Simulation summary

compound  symmetry  functional  highest phonon at Γ with LO-TO splitting [cm⁻¹]  LO phonon at Γ [cm⁻¹]
LiI  Fm-3m  r²SCAN+rVV10  287  287